Formula  Symmetry  Theory  Field gradient Vzz (P) [×10²¹ V/m²]  Field gradient's asymmetry (P)
Sn2CdBeP4  I-4, No. 82  r2SCAN meta-GGA  -6.97  0.75